According to DFT-PBEsol, MnRa2F6 [P-3m1] has a theoretical maximum gap around the Fermi energy of 2.520 eV and a theoretical HOMO-LUMO energy gap ΔEHL of 2.520 eV.